Simulation summary

* TiTl5F9(120) in Pmc21: r2SCAN (remark: perhaps lowered by a distortion) surface energy σ 0.2 J/m^2